DFT results

## the gas-phase reaction In(nacnac) → In + nacnac, nacnac: N,N'-dimethyl-2,4-pentanediiminato
ωB97M(2)//PBE0-D3(BJ) results
remark: not checked against measurements; spin-orbit coupling is treated only roughly
bond dissociation enthalpy at 298 K: 338.0 kJ mol⁻¹

## isolated system of one neutral arsenic atom and one neutral strontium atom, lowest-lying state found, rV(r)/(Z_1Z_2) in atomic units
scalar-relativistic r2SCAN results
remark: not checked against measurements
screening function χ at an internuclear separation of 1.3 Å: 0.00344
screening function χ at an internuclear separation of 1.4 Å: 0.00248
screening function χ at an internuclear separation of 1.5 Å: 0.00179
screening function χ at an internuclear separation of 1.6 Å: 0.00128
screening function χ at an internuclear separation of 1.8 Å: 0.000606
screening function χ at an internuclear separation of 2 Å: 0.000207

## α-quartz SiO2 (P3221), interstitial F, charge 0, spin 1/2, about C1 symmetry, nucleus: Si with 4 O at 1.59 to 1.62 Å, 3.63 Å from the atom with the most spin
PBEsol on HSE06 geometries results
remark: the isotropic part lacks core polarization
²⁹Si Fermi contact term: -8.85 MHz
anisotropic part b of the silicon-29 hyperfine interaction (where A∥ = a + 2b): -1.81 MHz

## RuSi (Pm$\bar{3}$m), boron interstitial defect (B$_{\mathrm{i}}$)
DFT-r2SCAN results
relaxation volume V$_{rel}$ calculated with a supercell of 216 lattice sites: 12.4 Å^3
d$_{min}$(defect–Si): 1.86 angstrom
Bader charge on the B point-defect atom: -1.60 e

## low-density amorphous InGaZnO$_{4}$ (4.75 g/cm³), O atom (of a hydroxyl; neighbours Zn at 2.03 Å (which has 4 O), Zn at 2.09 Å (4 O), In at 2.15 Å (5 O); H at 0.980 Å; 0.98 Å from the defect) at interstitial H (charge +1; as a hydroxyl; nearest metals Zn at 2.4 Å, In at 2.5 Å, Zn at 2.8 Å, Zn at 2.9 Å and Ga at 3.2 Å), convolved with a 1 eV broadening function, energies calibrated on the observed peak of ZnO
LAK with a full core hole on r2SCAN geometries results
remark: not checked against measurements; a learned potential made the glass; includes a lasting rearrangement of the glass
O K-edge XAS peak cross-section (1st of 2 peaks): 0.96 Mb
O K-edge absorption cross section at the 2nd of 2 peaks: 1.28 Mb

## fcc Rh Σ5 (310)[001] symmetric tilt grain boundary with Ni segregant, substitutional at Rh site, 4.38 solute atoms/nm²
LDA + Landauer transport results
remark: the same calculation in r2SCAN missed its lab check on pure metals' clean boundaries; the functionals differ widely on the added resistance; what a magnetic solute adds depends strongly on the functional; the functionals differ on the solute's moment; may not be converged; its magnetic state is unsure
spin-up areal resistance: 1.00 fΩ m²
RA_↓: 1.00 fΩ m²

## Mo (bcc) Σ57[1$\bar{1}$0](227) STGB
RPBE results
remark: not checked against measurements; the work of separation may be too high; may not be converged
work of separation, W$_{sep}$: 3.87 J/m²

## W (110), bare, reaction Et2S → C4H9S* + H* (by C-H scission; Et2S = diethyl sulfide), slab cell with a surface area of 1.13 nm²
r2SCAN+rVV10 results
C–H separation at the saddle point for the bond that breaks: 1.49 angstrom
lower limit of the transition-state imaginary frequency: 1100 1/cm
ΔE$_{ZPE}$ of the transition state with respect to the isolated reactants: -0.16 eV

## gaseous SiI(NMe2)3, name: tris(dimethylamino)iodosilane
PBE0-D3(BJ)//ωB97X-D3(BJ) results
remark: not checked against measurements; the ion is at best metastable; a dipole-bound anion wouldn't show in this basis
EA_ad: -0.20 eV

## the gas-phase reaction Zr(NH2)(NMe2)3 → Zr(NH2)(NMe2)2 + NMe2
a collision-limit estimate on ωB97M-V//PBE0-D3(BJ) results
remark: not checked against measurements
upper-bound log10 k(p→∞) at 200 °C, with k in s⁻¹: -21.0
upper-bound log10 k(p→∞) at 300 °C, with k in s⁻¹: -14.0
upper-bound log10 k(p→∞) at 400 °C, with k in s⁻¹: -9.2

## the second intermediate in the aqueous cleavage of the Si-O bond of SiH-O at a corner of the cage Si4O6, whose other corners bear H (a cluster model of hydrogen silsesquioxane) by water (helped by H3PO4), 3 further explicit waters, etchant at 1 mol/L, associative path; at this point: adduct
B3LYP-D4/C-PCM results
silicon–oxygen separation along the bond to the leaving group: 1.781 angstrom

## hydroxylated m-ZrO$_{2}$($\bar{1}$11) surface (4.5 bridging OH/nm²), trichloro(cyclopentadienyl)hafnium adsorbed, slab cell with a surface area of 1.33 nm²
rev-vdW-DF2//r2SCAN+rVV10 results
remark: not checked against measurements; includes a rearrangement of the surface
molecular adsorption energy (negative if bound): -2.46 eV

## (111) surface of iridium carrying 1.0 Cl per nm² on the terrace, etch step *IrCl2 + *Cl → IrCl3(g) (the Ir is an adatom, and takes Cl from the terrace), A = 1.02 nm² per surface cell
RPBE//r2SCAN+rVV10 results
remark: not checked against measurements; a lower path may exist; a structure isn't fully relaxed; other bonds change too
forward activation energy, relative to the initial state (IS): 0.29 eV
reverse barrier from the adsorbed products: 0.08 eV

## beta-Si$_{3}$N$_{4}$, yttrium on the silicon site (Y$_{\mathrm{Si}}$), charge 0, spin 1/2, about Cs symmetry, nucleus: Si with 4 N at 1.65 to 1.78 Å, 3.72 Å from the atom with the most spin, mean of 2 alike
PBEsol on HSE06 geometries results
spin density integrated over the atom's Voronoi cell: 0.001 electrons

## GeSi$_{3}$ (P$\bar{4}$m2), titanium interstitial defect (Ti$_{\mathrm{i}}$), chemically ordered alloy
r2SCAN with HSE06 band edges results
remark: not converged with the cell's size; a lower state may be missing; less sure for a partly filled d or f shell; this method missed its lab check
ε(0/+) − E$_{v}$: 0.86 eV
E$_{c}$ − ε(0/+): 0.06 eV

## gas-phase bond cleavage in ZrCl(NH$_{2}$)$_{2}$⁻ yielding Zr(NH$_{2}$)$_{2}$ + Cl⁻
ωB97M-V//ωB97X-D3(BJ) results
remark: not checked against measurements; a ground state's spin is unsure; spin-contaminated
dissociation energy (T = 0 K): 2.36 eV

## reaction of HF with SiF$_{3}$–SnH$_{3}$ (model compound for SiGeSn) that cleaves the Si–Sn linkage in aqueous solution, extra explicit waters: 3, etchant: 1 M, mechanism: associative
DLPNO-CCSD(T)/CBS//B3LYP-D4 plus ωB97M-V/SMD solvation results
remark: this method missed its lab check
product-complex free energy at 25 °C, referenced to the free reactants: -74.4 kJ mol⁻¹

## a-GaZnO (Ga:Zn = 1:1), O atom (bonded to 2 Ga and 1 Zn; 3.45 Å from the defect) at an O vacancy holding two H (charge 0; as two H on metals; the missing O was bonded to 2 Ga and 1 Zn; nearest metals Ga at 1.8 Å, Zn at 1.9 Å, Ga at 2.2 Å, Zn at 3.2 Å and Ga at 3.2 Å)
LAK on r2SCAN geometries results
remark: such values missed their lab check; a learned potential made the glass
NQCC C_Q for ¹⁷O: 5.67 MHz

## Ru (0001), bare, bis(ethylcyclopentadienyl)ruthenium adsorbed on a full inhibitor layer of hexafluoroacetylacetone (enol) (bound by Hhfac → C5HO2F6* + ½ H2; 2.5 per nm²), less one molecule per cell,, slab cell with a surface area of 1.57 nm²
transition-state theory on optB88-vdW//r2SCAN+rVV10 results
remark: not checked against measurements; with estimated vibrations
k$_{B}$ T² d ln k$_{des}$/dT for molecular desorption at 250 °C: 1.56 eV
log10 of the rate constant for non-dissociative desorption in s⁻¹ at 150 °C: -0.2
log10 of the rate constant for non-dissociative desorption in s⁻¹ at 250 °C: 3.4
log10 of the rate constant for non-dissociative desorption in s⁻¹ at 350 °C: 5.8

## Br-covered Cu(100) at a coverage of 11.8 Br atoms/nm², starting from the clean surface, A = 1.01 nm² per surface cell
r2SCAN+rVV10 results
remark: a rebuilt layer, which a real surface needn't reach
broken back-bond count per simulation cell: 20

## α-PbO2-type TiO2 with 1 Zn for Ti and 1 O vacancy in 8 formula units, lowest arrangement found, stress-free, space group P1
r2SCAN+rVV10 results
remark: not checked against measurements; the α-PbO2-type cell's phonons weren't tested
avg. bond distance for Ti: 1.920 angstrom
effective coordination number of Ti: 5.2
avg. bond distance for Zn: 1.943 angstrom
effective coordination number of Zn: 4

## reaction TiCl4(g) + 13 AlH(CH3)2(g) → Al3Ti(s) + 6 Al(CH3)3(g) + 4 Al(CH3)2Cl(g) + 13/2 H2(g)
optB88-vdW//rev-vdW-DF2 results
remark: this method missed its lab check, putting depositions too far uphill
ΔE$_{elec}$ of reaction: -6.84 eV
Gibbs reaction energy at 200 °C, all gases at 1 bar each: -6.82 eV
Gibbs reaction energy at 300 °C, all gases at 1 bar each: -6.89 eV
Gibbs reaction energy at 400 °C, all gases at 1 bar each: -6.94 eV

## 4H-SiC, hydrogen-magnesium pair (H$_{\mathrm{i}}$–Mg$_{\mathrm{Si}}$), 4H polytype, charge state +1, S = 1, at the quasi-cubic Si site, approximately Cs symmetry
r2SCAN on HSE06 geometries results
total carbon spin population: 1.86 electrons
total hydrogen spin population: 0.00 electrons
total magnesium spin population: 0.08 electrons
total silicon spin population: 0.05 electrons

## the gas-phase dissociative ionization e⁻ + GeFCl2 → GeFCl + Cl⁺ + 2 e⁻
PBE0-D3(BJ)//ωB97X-D3(BJ) results
remark: not checked against measurements
minimum energy thermochemically required for the reaction at 0 K: 14.88 eV

## monoclinic HfO$_{2}$ (P2$_{1}$/c), cobalt on the hafnium site (Co$_{\mathrm{Hf}}$), charge -1, spin 2, about C1 symmetry, nucleus: Co with 5 O at 1.92 to 2.26 Å, part of the defect and with the most spin
DD-PBE0 on HSE06 geometries results
spin density integrated over the atom's Voronoi cell: 3.173 electrons

## rutile TiO$_{2}$ supercell (8 formula units) containing 2 interstitial H plus 1 Ca substituting for Ti, Cm symmetry, lowest in energy of the configurations tested, zero-stress cell, axes as in ideal rutile (a ≤ b), single domain at constant strain and 0 K
DFT-PBEsol results
remark: the same calculation in r2SCAN+rVV10 missed its lab check; undoped rutile TiO2 comes out much too soft
ΔD/(ε$_{0}$ ΔE) along b between E = ±1 MV/cm: 77.6
electric-field-induced polarisation at 1 MV/cm along the stiffer of +b and −b: 6.29 μC/cm²
charged energy density for a b-axis field of 1 MV/cm with the dielectrically stiffer polarity: 3.05 J/cm³
change in polarization on applying 1 MV/cm along the softer of the ±b directions: 7.28 μC/cm²
stored energy density U under an electric field of 1 MV/cm in the more polarizable sense along b: 3.68 J/cm³

## CaF$_{2}$ (Fm$\bar{3}$m), CaF2-type, under pure shear stress on (111) along [11$\bar{2}$]
RPBE results
remark: the same calculation in r2SCAN missed its lab check; in r2SCAN an instability sets in before the peak
τ$_{ideal}$ (true shear stress, first peak): 4.66 GPa

## the Σ17 (334)[1-10] symmetric tilt grain boundary in fcc Ag
DFT-r2SCAN results
remark: this method missed its lab check; a lower structure may exist; may depend on the cell's size
grain boundary energy per unit area: 0.338 J/m²
excess volume per area, ΔV/A: 0.11 angstrom

## isolated system of one neutral lithium atom and one neutral krypton atom, lowest state found, referenced to the free atoms
scalar-relativistic LDA results
remark: not checked against measurements
interaction potential at an internuclear distance of 0.1 Å: 7564.0 eV
interaction potential at an internuclear distance of 0.125 Å: 5251.2 eV
interaction potential at an internuclear distance of 0.15 Å: 3803.8 eV
interaction potential at an internuclear distance of 0.2 Å: 2180.2 eV
interaction potential at an internuclear distance of 0.25 Å: 1375.5 eV
interaction potential at an internuclear distance of 0.3 Å: 937.5 eV

## amorphous indium gallium zinc oxide with an atomic ratio of In:Ga:Zn = 10:1:1, O atom (bonded to 3 In; to 3 In and 1 Zn without the defect; 3.00 Å from the defect) at an O vacancy (charge 0; the missing O was bonded to 3 In; nearest metals In at 1.3 Å, In at 1.9 Å, In at 2.5 Å, In at 3.6 Å and In at 3.6 Å)
DFT-r2SCAN results
remark: not checked against measurements; a learned potential made the glass; includes a lasting rearrangement of the glass; with the core hole its sign may differ
O 1s binding energy shift in the initial-state approximation, relative to the O mean in the pristine film: -0.41 eV
initial-state oxygen 1s core-electron binding energy minus that of the same atom without the defect: -0.12 eV

## gaseous ZnH(OiPr), name: hydrido(isopropoxo)zinc
binary-encounter-Bethe (BEB) theory on Hartree-Fock orbitals with an ωB97M-V threshold results
remark: not checked against measurements
Maxwellian-averaged ionization rate coefficient at an electron temperature of 2 eV: 3.1e-16 m³/s
Maxwellian-averaged ionization rate coefficient at an electron temperature of 3 eV: 2.4e-15 m³/s
Maxwellian-averaged ionization rate coefficient at an electron temperature of 5 eV: 1.6e-14 m³/s
Maxwellian-averaged ionization rate coefficient at an electron temperature of 10 eV: 8.4e-14 m³/s

## P42/nmc tetragonal HfO$_{2}$ containing 3.12% silicon and 3.12% tin on the metal sites, cell and ions relaxed to zero stress, single Hf$_{30}$SiSnO$_{64}$ SQS cell
DFT-PBEsol results
remark: the same calculation in r2SCAN+rVV10 missed its lab check; the tetragonal cell is distorted, and is tetragonal only on average
ε$_{r}$^S (static, mean): 30.8
smallest principal component of the clamped static dielectric tensor: 19.5
intermediate principal value of the clamped static dielectric tensor: 33.0
highest principal component of the static clamped-strain permittivity: 39.7